Simulation summary

r2SCAN+rVV10 predicts that the reaction O-SiH(NMe2)(OH)* + H2O → O-SiH(OH)2* + HNMe2 (co-reactant's ligand exchange; following O-H* + SiH(NMe2)3 → O-SiH(NMe2)2* + HNMe2 and then O-SiH(NMe2)2* + H2O → O-SiH(NMe2)(OH)* + HNMe2; the grafted Si is bonded to one O of the surface) on α-cristobalite SiO₂(101) at a hydroxyl coverage of 4.9 nm⁻² (one OH per silanol Si) (calculated in a cell of 1.63 square nanometers) has an energy of the slab's highest occupied state with respect to vacuum after reaction and desorption of any gaseous byproduct of -8.24 eV, a slab LUMO energy relative to vacuum after the reaction step (any gaseous product removed) of -1.60 eV and a difference in surface-normal dipole per cell, reacted surface without any gaseous product minus the step's starting surface (positive towards the vacuum) of -0.33 e Å.